Simulation summary

formula	symmetry	system	method	remark	result
Zn4SeS3	P-43m	interstitial Ta, an ordered alloy	r²SCAN with HSE06 band edges	a lower state may be missing; a further charge may be stable	minimum stable charge q$_{min}$ -1 e
bond scission of adsorbed SiHF that gives SiF* and H* on iridium (100)	-	-	rev-vdW-DF2	the saddle is mainly another motion than the bond's breaking	TS Si···H distance (bond cleavage) 1.51 Å; magnitude of the TS imaginary frequency with the slab atoms held fixed 43 cm⁻¹; net adsorbate charge at the transition state from Bader analysis 0.67 e; E$_{ZPE}$(TS) − E$_{ZPE}$(IS) -0.02 eV
4H-SiC	P63mc	Si on C's site next to interstitial O, on the quasi-cubic site of C, net spin 1 μB at charge +3 and 0 μB at charge +2	HSE	one charge is never the lowest (negative U)	triple donor level (2+/3+) above E$_{v}$ 0.09 eV; triple donor level (2+/3+) below E$_{c}$ 3.05 eV
wurtzite gallium nitride	-	Pt at an interstitial site (Pt$_{i}$), charge +1, spin 1/2, about C1 symmetry, nucleus: N with 3 Ga at 1.90 to 2.10 Å and 1 Pt at 1.95 Å, 1.95 Å from the atom with the most spin	HSE	-	isotropic part of the nitrogen-14 hyperfine tensor 13.3 MHz; dipolar hyperfine coupling T of ¹⁴N (A∥ = A$_{iso}$ + 2T) 16.3 MHz; ¹⁴N NQCC -1.59 MHz; quadrupolar asymmetry parameter η$_{Q}$ 0.73; net unpaired spin inside the atomic Voronoi polyhedron 0.318 electrons; integrated s spin density inside the atomic PAW sphere 0.009 electrons
bare monoclinic HfO2(-111)	-	Cl atom (in Cl4Nb; bonded to Nb, and to Hf of the surface; one of 3 alike) of reacted NbCl5 (split into Cl4Nb (on Hf and O) and Cl (on Hf)), coverage 0.76 per nm²	r²SCAN ΔSCF on r²SCAN+rVV10 geometries	not checked against measurements; other products may be lower	Cl 2p3/2 CLS relative to gas-phase NbCl$_{5}$ (Cl bonded to Nb, averaged over 5 atoms) -1.91 eV; initial-state effect on the chlorine 2p3/2 binding-energy shift with respect to Cl bound to Nb in gas-phase NbCl$_{5}$, an average over 5 such atoms -0.89 eV; CLS_FS of Cl 2p3/2 with respect to Cl bonded to Nb in gaseous NbCl$_{5}$, a mean over 5 such atoms -1.02 eV
rutile MgF2	P42/mnm	interstitial Au	HSE	the guest may have taken a host atom's site	Au–F nearest-neighbour bond length for charge +3 1.89 Å; Au–F nearest-neighbour bond length for charge +2 2.00 Å
loss of one I atom from adsorbed SiCl$_{2}$I to the surface, forming SiCl$_{2}$* and I*, on Si-terminated Mo$_{5}$Si$_{3}$(110)	-	-	harmonic transition-state theory on optB88-vdW//rev-vdW-DF2	the same calculation in rev-vdW-DF2 missed its lab check on barriers; the saddle is mainly another motion than the bond's breaking	log10 k$_{fwd}$ (s⁻¹) at 200 °C 11.4; log10 k$_{fwd}$ (s⁻¹) at 300 °C 11.6; log10 k$_{fwd}$ (s⁻¹) at 400 °C 11.8; log10 of the backward rate constant in site⁻¹ s⁻¹ at 300 °C and unit coverages 0.9
Cl-terminated Si$_{0.5}$Ge$_{0.5}$(100)-(2×1) (one Cl per dimer atom)	-	one impact of a neutral 35 eV Ar atom, normal incidence, aimed 0.1 Å from the highest Si atom, on a line passing 0.64 Å from an Cl 1.9 Å above the top and 0.10 Å from an Si at the top, slab at 0 K	r²SCAN molecular dynamics	not checked against measurements; the slab is thin for this impact; one trajectory, not a mean	exit energy of the reflected Ar 1.75 eV; ratio of outgoing to incoming kinetic energy for scattered argon 5.0 %; outgoing angle of the reflected argon atom with respect to the surface normal 6 deg; lab-frame scattering angle of reflected Ar w.r.t. its incident direction 174 deg
initially bare Rh(111), after adsorbing 12.1 S per nm²	-	0.75 nm² cell	r²SCAN+rVV10	a rebuilt layer, which a real surface needn't reach; r2SCAN+rVV10's magnetism here may be an artefact	mean Bader charge of added S bonded to 3 Rh -0.25 e; average S–Rh bond length of added S bonded to 3 Rh 2.251 Å
amorphous 1:2:1 indium-gallium-zinc oxide	-	Zn atom (bonded to 4 O; to 5 O without the defect; 2.98 Å from the defect) at interstitial H (charge -1; as a hydroxyl; nearest metals Ga at 2.3 Å, Ga at 2.3 Å, Zn at 2.8 Å, Zn at 3.0 Å and In at 3.0 Å)	r²SCAN	such values missed their lab check; a learned potential made the glass; metals trap two of the electrons, and in HSE06 such forms are almost never as stable as charge +1; includes a lasting rearrangement of the glass	⁶⁷Zn quadrupole coupling C_Q (eQV_zz/h) 16.5 MHz; η$_{Q}$ 0.70
bare InP (110) substrate	-	N atom (bonded to 2 C and Hf; one of 2 alike) of intact adsorbed Hf(NMe2)4, surface coverage 0.68 nm⁻²	r²SCAN ΔSCF on r²SCAN+rVV10 geometries	not checked against measurements	N 1s XPS peak shift in binding energy, with N bonded to 2 C and one Hf in vapor-phase Hf(NMe2)4 set to zero -0.06 eV; initial-state (IS) shift of the N 1s core-electron binding energy from that of N attached to 2 C and Hf in gaseous Hf[N(CH₃)₂]₄ 1.21 eV; electronic relaxation contribution to the nitrogen 1s core-electron binding energy shift relative to N bound to 2 C and Hf in gas-phase Hf[N(CH3)2]4 -1.27 eV
uncovered (110) face of molybdenum	-	band of the antisymmetric Mo-N stretch of N bonded to two C and two Mo (mixed with the skeletal bend at N bonded to two C and two Mo; one mode per cell) at the reacting site before the step NMe2* + H* → HNMe2 (earlier: HNMe2 dissociates at a bond to H), cell area 1.1 nm²	r²SCAN+rVV10	-	avg. bond length (stretching bonds) 2.198 Å; Cartesian force constant of the bonded pair projected onto the bond axis 5.8 eV/Å²; weight of the assigned motion in the band 41 %
HCOOH* → HCOO* + H* step on an Ru(0001) slab with 1.3 chd per nm² already adsorbed	-	1.59 nm² cell, chd: 1,3-cyclohexadiene	optB88-vdW//rev-vdW-DF2	not checked against measurements; the search may have missed a lower arrangement of the layer	reaction energy for separately adsorbed reactants and products -1.14 eV
aqueous cleavage of the Si-C bond of SiF3-CH2SiH3 (a cluster model of SiC or SiCO) by water (helped by ethylenediamine)	-	3 extra explicit H2O, [etchant] = 1 M, associative pathway	PBE0-D3(BJ)/SMD//B3LYP-D4	this method missed its lab check	complexation free energy at 25 °C (reactant complex minus separated reactants) 27.2 kJ/mol; Gibbs free energy of the first transition state (Si-O bond formation and H transfer) relative to the separated reactants at 25 °C 34.0 kJ/mol; free-energy difference at 25 °C (first intermediate, an adduct, minus separated reactants) -26.6 kJ/mol; Gibbs free energy of TS2 (Si–O bond formation with H transfer) relative to the separated reactants at 25 °C 21.2 kJ/mol; G$_{rel}$ of intermediate 2 (adduct, 25 °C, reference: reactants at infinite separation) 11.4 kJ/mol; TS3 Gibbs energy relative to the separated reactants at 25 °C (Si-C breaks, H transfers) 106.7 kJ/mol
WCl$_{5}$ adsorbed on the hydroxylated (0001) surface of wurtzite ZnO with 5.6 bridging OH per nm²	-	molecularly adsorbed at 0.92 per nm²	r²SCAN+rVV10	the slab has an unscreened polarization field; at best metastable, as a reacted form is lower in r2SCAN+rVV10; a bond of the surface opens	shortest Cl(adsorbate)-Zn(surface) bond length 2.33 Å; shortest W(adsorbate)-O(surface) bond length 1.75 Å; length of the shortest O-H···Cl H-bond, measured from the surface H atom to the acceptor 2.17 Å; largest W-Cl bond length change upon adsorption 0.282 Å
wurtzite aluminum nitride	P6$_{3}$mc, No. 186	Ti–Zr complex (Ti$_{Al}$–Zr$_{Al}$), charge-state-specific ground-state geometry	HSE	not checked against measurements	Ω$_{rel}$ at q = 0 12.7 Å³; strain derivative of the formation energy in charge state 0 under tensile biaxial strain in the (001) plane -427 meV/%; strain derivative of the defect formation energy for uniaxial stress along [100] (tensile strain positive), charge state 0, minimum over defect orientations -156 meV/%; maximum ∂E$_{form}$/∂ε over orientations, uniaxial tension along [100] with lateral relaxation, charge state 0 -150 meV/%